Simulation summary

MACE-MPA-0 (machine-learned potential) run on LiAs3O8 [C2/m] finished: K0 = 46 GPa
DFT-PBEsol run on HfTiPd2Ge4 [P4mm], constrained to the HfTiNi2Ge4 lattice finished: K0 = 190 GPa